Simulation summary

non-crystalline HfO₂ with 6.7 surface OH groups per square nanometer, reaction HfCl4 → HfCl3* + Cl* at a full inhibitor layer of pinacolborane (bound by HBpin + H* → BC6H12O2* + H2; 3.3 per nm²), 1.19 nm² cell, gas at 10 Pa / transition-state theory on rev-vdW-DF2//r2SCAN+rVV10 (remark: not checked against measurements; from a constrained structure, not a true saddle; one patch of a glass that a learned potential made; the top may be a constrained point on the way into the layer; with estimated vibrations) / log10 of the rate constant of the reaction from the adsorbed state in s⁻¹ (250 °C): -21.1
non-crystalline SiO₂ with 4.1 surface OH groups per square nanometer, reaction O-H* + Al(iBu)3 → O-Al(iBu)2* + isobutane (Al(iBu)3 = triisobutylaluminium) at a full inhibitor layer of (dimethylamino)trimethylsilane (bound by SiMe3(NMe2) + H* → SiC3H9* + C2H7N; 2.8 per nm²), 1.45 nm² cell, gas at 10 Pa / transition-state theory on r2SCAN+rVV10 (remark: not checked against measurements; one patch of a glass that a learned potential made; the slab has a lower form; with estimated vibrations) / Arrhenius activation energy of the reaction from the adsorbed state (250 °C): 1.59 eV / log10 of the prefactor of the reaction from the adsorbed state in s⁻¹ (250 °C): 11.7 / log10 of the rate constant of the reaction from the adsorbed state in s⁻¹ (250 °C): -3.6 / log10 of the reverse rate constant in s⁻¹ (250 °C): -14.9 / Arrhenius activation energy of desorption of the gaseous product (250 °C): 0.30 eV / log10 of the prefactor of desorption of the gaseous product in s⁻¹ (250 °C): 15.3